Co1 Cu3 Ti4 (space group I4mm), (100) surface plane, 4.3 Å film by r2SCAN meta-GGA → mean distance to the nearest neighbour 2.373 Å, distance between the film's outermost nuclei 2.350 Å, shortest distance between two atoms 2.115 Å
Mo3 W4 (space group C2/m), (110) surface plane, 13.0 Å film by r2SCAN meta-GGA → mean distance to the nearest neighbour 2.649 Å, distance between the film's outermost nuclei 11.99 Å, shortest distance between two atoms 2.512 Å
C2 Ti1 Zr1 (space group R-3m), (11-20) surface plane, 6.4 Å film by r2SCAN meta-GGA → mean distance to the nearest neighbour 2.057 Å, distance between the film's outermost nuclei 4.777 Å, shortest distance between two atoms 2.015 Å
Sc6Ga2N (space group Fm-3m), (111) surface, 15.0 Å film by r2SCAN meta-GGA → mean distance to the nearest neighbour 2.366 Å, distance between the film's outermost nuclei 12.80 Å, shortest distance between two atoms 2.151 Å
Ag1 Mg1 Sn2 Sr1 (space group I-4m2), (100) surface plane, 13.8 Å film by r2SCAN meta-GGA → mean distance to the nearest neighbour 2.939 Å, distance between the film's outermost nuclei 12.18 Å, shortest distance between two atoms 2.768 Å
C1 N2 Nb1 Ta2 (space group P3m1), (11-20) surface plane, 5.9 Å film by r2SCAN meta-GGA → mean distance to the nearest neighbour 2.095 Å, distance between the film's outermost nuclei 4.300 Å, shortest distance between two atoms 2.005 Å
Cd1 Mg2 O3 (space group Cc), (010) surface plane, 5.0 Å film by HSE06 hybrid DFT → mean distance to the nearest neighbour 1.928 Å, distance between the film's outermost nuclei 3.170 Å, shortest distance between two atoms 1.867 Å
Bi1 Cd1 Sb1 (space group P3m1), (11-20) surface plane, 8.5 Å film by DFT (PBEsol) → mean distance to the nearest neighbour 2.892 Å, distance between the film's outermost nuclei 6.976 Å, shortest distance between two atoms 2.827 Å
C2 Hf3 N3 Zr2 (space group I4mm), (110) surface plane, 6.8 Å film by r2SCAN meta-GGA → mean distance to the nearest neighbour 2.233 Å, distance between the film's outermost nuclei 4.701 Å, shortest distance between two atoms 2.147 Å
Ca1 Ge6 Mn4 (space group I-42m), (001) surface plane, 4.4 Å film by DFT (PBEsol) → mean distance to the nearest neighbour 2.510 Å, distance between the film's outermost nuclei 3.321 Å, shortest distance between two atoms 2.361 Å
Ba1 Ca1 P2 Zn1 (space group Cmc21), (100) surface plane, 6.3 Å film by HSE06 hybrid DFT → mean distance to the nearest neighbour 2.601 Å, distance between the film's outermost nuclei 4.498 Å, shortest distance between two atoms 2.322 Å
Al1 Mg2 Pd1 (space group P63/mmc), (0001) surface plane, 12.9 Å film by r2SCAN meta-GGA → mean distance to the nearest neighbour 2.689 Å, distance between the film's outermost nuclei 11.38 Å, shortest distance between two atoms 2.533 Å
Hf4CN3 (space group P-3m1), (10-10) surface, 5.5 Å film by r2SCAN meta-GGA → mean distance to the nearest neighbour 2.185 Å, distance between the film's outermost nuclei 4.170 Å, shortest distance between two atoms 2.155 Å
Hf3 Se6 Te2 V1 (space group Pm), sheet, 2 layers by r²SCAN+D3(BJ) (remark: doubtful: the run may have ended in a false, metastable or unconverged electronic or spin state) → mean distance to the nearest neighbour 2.633 Å
chalcopyrite Ga2AsSb, (110) surface plane, 8.4 Å film by HSE06 hybrid DFT → mean distance to the nearest neighbour 2.496 Å, distance between the film's outermost nuclei 6.887 Å, shortest distance between two atoms 2.423 Å
Ta3Mo (space group P21/m), (010) surface, 6.9 Å film by r2SCAN meta-GGA → mean distance to the nearest neighbour 2.712 Å, distance between the film's outermost nuclei 4.600 Å, shortest distance between two atoms 2.694 Å